Calculated properties

In2GeSiO7 (C2/m, No. 12), C2/m site ordering, fraction of unlike pairs = 100%; DFT-PBE (remark: doubtful); harmonic average of the effective mass of holes over crystal directions: 4.872 m_e
Al6P4SbAs (Cm, No. 8); DFT-PBEsol (remark: doubtful); harmonic average of the effective mass of holes over crystal directions: 0.463 m_e
LiGaMo2O8 (P-1, No. 2), ε_biax = -2.4% in the (010) plane; DFT (r2SCAN) (remark: doubtful: two programs disagree under PBEsol); harmonic average of the effective mass of holes over crystal directions: 5.307 m_e
ZrSiO4 (I41/amd), -0.75% biaxial strain in the (001) plane; DFT-PBEsol; harmonic average of the effective mass of holes over crystal directions: 2.198 m_e; strain energy: 1.662 meV atom⁻¹; mean in-plane stress σ_∥ (positive = tensile): -2.932 GPa
HfZr3O8 (P-42m, No. 111), ε_biax = -3% in the (110) plane; r2SCAN+D3(BJ) (remark: doubtful); harmonic average of the effective mass of holes over crystal directions: 1.452 m_e
SnCdO2 (P4mm, No. 99), cell parameters taken from SnZnO2; optB88-vdW (remark: doubtful); harmonic average of the effective mass of holes over crystal directions: 0.876 m_e
Mo4SSe7 (Cm, No. 8), uniaxially strained by +1.6% along [010]; PBE+D3(BJ); harmonic average of the effective mass of holes over crystal directions: 0.855 m_e; strain energy: 2.530 meV atom⁻¹; stress along the uniaxial loading direction (positive for tension): 2.675 GPa
Hf2SiN4 (Cc, No. 9); DFT-PBE; harmonic average of the effective mass of holes over crystal directions: 2.236 m_e